a-InGaZnO₄ at a low density of 5.53 g/cm³, Ga atom (bonded to 4 O; 3.94 Å from the defect) at interstitial H (charge -1; as H on metal; nearest metals Ga at 1.5 Å, Ga at 2.5 Å, Zn at 2.8 Å, Ga at 3.3 Å and Ga at 3.4 Å)
functional: r2SCAN
remark: not checked against measurements; a learned potential made the glass; usually not the lowest form at this charge; includes a lasting rearrangement of the glass; without the cell's charged background, about 0.2 eV higher per unit of positive charge; with the core hole its sign may differ
initial-state chemical shift of the Ga 1s binding energy from its mean in the defect-free film: -0.09 eV
Ga 1s BE shift (initial state only, same atom, defective minus pristine): 0.01 eV